- ClCs4I4K (Immm, #71): SCAN+rVV10 (remark: doubtful: it includes the strain energy of another functional's geometry) mixing energy relative to Cs5ClI4 and K5ClI4 in the Immm structure 9.077 meV/atom